First-principles data

YV0.125Al0.875O3 (space group No. 62), random solid solution | r2SCAN+U | mean nearest neighbour distances (V–O): 1.99 Å | mean nearest neighbour distances (Al–O): 1.91 Å
Cu2ZnSn0.75Ge0.25S4 (space group I-4), random alloy | r2SCAN | mean nearest neighbour distances (Sn–S): 2.43 Å | mean nearest neighbour distances (Ge–S): 2.27 Å
CaVRhO4 (space group No. 14), random solid solution | r2SCAN+U | mean nearest neighbour distances (V–O): 2.04 Å | mean nearest neighbour distances (Rh–O): 2.06 Å
In0.208La1.792O3 (space group No. 206), random solid solution | r2SCAN | mean nearest neighbour distances (In–O): 2.31 Å | mean nearest neighbour distances (La–O): 2.44 Å